r²SCAN predicts that In migration by the vacancy mechanism in TiAl3 (I4/mmm) (on Al's site, paired with a vacancy of Al) has a Bader charge of In in the lowest-energy configuration of -1.12 e, a local magnetic moment on In in the most stable configuration of 0.0 μ_B, a relaxation volume in the lowest-energy state of 4.6 Å3, a shortest In–Al interatomic distance in the most stable configuration of 2.74 angstrom and a shortest In–Ti interatomic distance in the most stable configuration of 2.87 angstrom. GGA-PBEsol predicts that the band of the Sn-O stretch of OH bonded to Sn (mixed with the torsion of OH bonded to Sn; 6 modes per cell) on hydroxylated rutile SnO2(110), with 4.7 terminal OH and 4.7 bridging OH per nm² (1.3 nm² surface cell) (remark: not checked against measurements; rough, from few k-points) has a per-cell infrared absorption intensity summed over x and y in the surface plane of 40 km/mol. rev-vdW-DF2 gives a 3-atom Mo cluster on a free monolayer of MoS2, with one top S in 16 missing (unreacted with the surface) (remark: the same calculation in r2SCAN+rVV10 missed its lab check; rests on an intact structure that is metastable against reacting with the surface; the flat form isn't level) an energy of the heaped or upright form less the flat-lying form of 0.54 eV. r2SCAN ΔSCF on r2SCAN+rVV10 geometries predicts that a surface Ru atom (bonded to 6 Al and 4 Ru, and to Mo of the adsorbate; level with the adsorbate-free surface's top heavy atom) beside reacted MoOCl4 (split into Cl3MoO (on Al and Ru) and Cl (on Al and Ru)) on bare RuAl(110) (coverage 1.00 per nm²) (remark: its lab check passed, but had no case like this; other products may be lower) has a Ru 3d5/2 BE shift from the substrate signal of 0.61 eV, an initial-state contribution to the Ru 3d5/2 core-level shift relative to the substrate peak of 0.53 eV and a final-state component of the Ru 3d5/2 CLS (referenced to the substrate line) of 0.08 eV. r²SCAN gives Si on the Ni sublattice at the Σ9 (221)[1-10] symmetric tilt GB of CsCl-ordered NiAl (one solute per 0.74 nm² of boundary area) (remark: not checked against measurements; the cut leaves faces that lie above the crystal's plain ones) a Rice-Wang strengthening energy per solute atom (positive = strengthening, negative = embrittling), solute in its most stable site on either fracture surface of -1.16 eV, a ΔW_sep per unit area with the solute on its preferred fracture surface, at the most stable site of -0.25 J/m^2 and a free-surface segregation energy ΔE_seg^FS in NiAl, relative to the solute on a substitutional bulk site, for the most stable site on either fracture surface (negative = segregation favored) of -2.92 eV. scalar-relativistic Hartree-Fock gives an isolated neutral Y–Xe atom pair (pair energy minus the sum of the isolated-atom energies, lowest state found) (remark: not checked against measurements) a V(r = 1.4 Å) of 72.84 eV, a V(r = 1.5 Å) of 53.07 eV, a V(r = 1.6 Å) of 38.80 eV, a V(r = 1.8 Å) of 20.81 eV, a V(r = 2 Å) of 11.26 eV and a V(r = 2.2 Å) of 6.167 eV. r2SCAN+rVV10 gives N substituting for Zr in an isolated β-ZrNCl monolayer (remark: one charge is never the lowest in HSE06 (negative U); such values missed their lab check) a (+/0) donor level above the valence band of 1.34 eV, a (+/0) donor level below the conduction band of 0.85 eV, a vacuum-referenced (+1/0) charge transition level of -5.60 eV, a (0/-) acceptor level above the valence band of 0.81 eV, a (0/-) acceptor level below the conduction band of 1.38 eV and a vacuum-referenced (0/-1) charge transition level of -6.14 eV. r²SCAN predicts that an As interstitial (As(i)) in beta-Si3N4 (P6_3/m, No. 176) (remark: the spin is unsure; a lower state may be missing) has an on-site magnetic moment of As in the +2 charge state, integrated over the PAW sphere of 0.39 μ_B and an on-site magnetic moment of As in the 0 charge state, integrated over the PAW sphere of 0.35 μ_B. ωB97M-V/SMD//B3LYP-D4 with 12 explicit outer waters and a learned potential's vibrations predicts that the aqueous reaction [GeCl5(H2O)]⁻ (OC-6, S = 0) → [GeCl5]⁻ (TBPY-5, S = 0) (atom balance closed with H2O(liq)) (remark: not checked against measurements; unsure by about 10 kJ/mol) has a ΔG°(25 °C) of 11.0 kJ/mol. harmonic transition-state theory on rev-vdW-DF2 predicts that the dissociation of adsorbed BH2N(CH3)2 into adsorbed BHN(CH3)2 and H on Mo(111) (remark: this method missed its lab check on barriers) has a log10(k_f/s⁻¹) at 200 °C of 12.0, a log10(k_f/s⁻¹) at 300 °C of 12.3, a log10(k_f/s⁻¹) at 400 °C of 12.5, a 300 °C reverse rate constant per site at unit coverages, log10(k/s⁻¹) of 9.0 and a log10 of the reaction probability per gas-surface collision at 300 °C of 0.0. LAK on r2SCAN geometries gives an O atom (bonded to 2 In and 1 Ga; 3.16 Å from the defect) at interstitial H (charge +1; as a hydroxyl; nearest metals In at 2.6 Å, In at 2.6 Å, In at 2.7 Å, In at 3.1 Å and In at 3.3 Å) in amorphous multicomponent oxide with In, Ga and Zn cations in a mole ratio of 3:1:2 (remark: such values missed their lab check; a learned potential made the glass) a ¹⁷O quadrupole coupling constant (C_Q) of 6.45 MHz. rev-vdW-DF2//r2SCAN+rVV10 gives the reaction Ru(tmm)(CO)3 → Ru(tmm)(CO)2* + CO* (Ru(tmm)(CO)3 = tricarbonyl(trimethylenemethane)ruthenium) at a full inhibitor layer of CF3COOH (bound by CF3COOH → C2O2F3* + ½ H2; 5.6 per nm²) on bare TiN(100) (1.78 nm² cell) (remark: not checked against measurements; from a constrained structure, not a true saddle; its electronic state is in doubt) a surface reaction barrier starting from the adsorbed state of 6.16 eV. LAK on r2SCAN geometries predicts that an In atom (bonded to 7 O at 2.13 to 2.40 Å) in amorphous multicomponent oxide with In, Ga and Zn cations in a mole ratio of 2:1:2 (undefected host, quenched structure no. 1) (remark: such values missed their lab check, which had only other elements; a learned potential made the glass) has a ¹¹⁵In NQCC (C_Q) of -196 MHz. LDA predicts that rutile TiO2 with 2 Ti replaced by Al and 1 oxygen vacancy in a supercell of 8 formula units (lowest arrangement found, (110) film strained 50% of the way to the lattice of MoO2, space group Cm, the ideal rutile cell's axes a ≤ b, single domain at 0 K and fixed strain) (remark: the same calculation in r2SCAN+rVV10 missed its lab check; the field probably drives it into or near another form; the cell is polar, so this may be a frozen ferroelectric's response; undoped rutile TiO2 comes out much too soft) has a large-signal ε_r (E ⊥ film plane, ±1 MV/cm) of 132, an out-of-plane ΔP at 1 MV/cm (stiffer polarity) of 3.69 μC/cm² and a dielectric energy storage density under 1 MV/cm perpendicular to the film for the stiffer field sign of 1.73 J/cm³. LAK on r2SCAN geometries gives an In atom (bonded to 6 O at 2.10 to 2.31 Å) in a-InGaO (In:Ga = 1:1) (undefected host, quenched structure no. 2) (remark: such values missed their lab check, which had only other elements; a learned potential made the glass) a ¹¹⁵In NQCC (C_Q) of 206 MHz. rev-vdW-DF2 predicts that HN(CH3)2* on Si-terminated NbSi2(10-12) has a minimum bond length from adsorbed-species nitrogen to surface silicon of 2.05 angstrom and an internal C-N bond length of the adsorbate of 1.48 angstrom.